Calculated properties

Crystal	Symmetry	Case	Functional	Remark	Diffusion activation energy Q of Ir for net transport, not tracer diffusion, at 300 °C [eV]	Base-10 logarithm of the net-transport diffusion coefficient of iridium, as distinct from its tracer value, in cm²/s at 100 °C	Base-10 logarithm of the net-transport diffusion coefficient of iridium, as distinct from its tracer value, in cm²/s at 300 °C	Base-10 logarithm of the net-transport diffusion coefficient of iridium, as distinct from its tracer value, in cm²/s at 400 °C	pre-exponential term D_0 of Ir diffusion (net transport, not tracer) [cm²/s]
IrAl	Pm-3m	0.2 at.% excess Ir	PBEsol + transition-state theory with r2SCAN vibrations	the same calculation in r2SCAN missed its lab check on diffusion in compounds; pairs of vacancies form at almost no cost in this crystal; a lower path may exist	3.34	-48.0	-32.3	-27.9	0.001